Computed values

| formula | system | method | remark | result |
|---|---|---|---|---|
| diffusion of the interstitial N along the coincidence interface of Al3Sc(111) with Ti-terminated TiN(111) | commensurate 1:4 interface supercell, rotated 0°, TiN strained -3.4%/-3.4% | RPBE | the same calculation in r2SCAN missed its lab check; an idealized interface | migration barrier Em, [10-1] direction 1.50 eV; migration barrier Em, [-12-1] direction 1.50 eV; migration barrier along the easiest direction, referenced to bulk 0.60 eV; migration barrier in the easiest direction minus the bulk's, plus the segregation energy -0.31 eV |
| amorphous oxide of In and Ga in the atomic ratio 1:5 | O atom (neighbours Ga at 1.84 Å (which has 4 O), Ga at 1.88 Å (6 O), Ga at 1.98 Å (6 O)), defect-free melt-quenched model 3, after rearrangement to a lower-energy configuration, 1 eV broadening, energies calibrated against the measured peak of ZnO | r2SCAN with half a core hole | such values missed their lab check; a learned potential made the glass | oxygen K-edge photoabsorption onset (defined by σ reaching 0.25 Mb) 532.81 eV; center of gravity of the O K-edge absorption from 528 to 548 eV 539.80 eV; O K-edge XAS peak position (1st of 3 peaks) 535.2 eV; E_peak (O K-edge XAS, 2nd of 3 peaks) 540.2 eV; energy of the 3rd of 3 absorption maxima at the oxygen K edge 541.8 eV |